rhombohedral KPO₃ (R3m) was studied in GW (G₀W₀@PBE), where its computed band gap equals 6.4 eV.
Within HSE06, tetragonal CdHgTe₂ (I4̄2d) is found to have a computed band gap of 0.7 eV.
Within rev-vdW-DF2, tetragonal Nb₇W (I4/mmm) is found to have a computed band gap of 0.0 eV.
Within HISS, Cd2GeSiAs4 (I-4) (at 3 GPa) is found to have a computed band gap of 1.7 eV.
SnCdSe2 (P-4m2) was studied in HSE06, where its computed band gap equals 0.7 eV.
GeIBr2 (C2/m) was studied in RS-DDH, where its computed band gap equals 4.4 eV.
hexagonal Sc₂AsSe (P6₃/mmc) (in the unit cell of Sc₂AsTe) was studied in HSE06, where its computed band gap equals 0.0 eV.
Within DD-PBE0, monoclinic GaScAl₂N₄ (Cm) is found to have a computed band gap of 3.2 eV.
tetragonal SrCuO₂ (strained +4.5% in shear between [110] and [001]) was studied in HSE06, where its computed band gap equals 0.0 eV. In experiments on unstrained SrCuO2 (phase not stated), the optical gap is 1.8 eV.
hexagonal KLiTe (P6̄m2) was studied in GW (G₀W₀@HSE06), where its computed band gap equals 3.8 eV.
In2GaPAs2 (I-4m2) was studied in rSCAN, where its computed band gap equals 0.5 eV.
Within AM05, NiAs-type IrSn (P63/mmc) is found to have a computed band gap of 0.0 eV.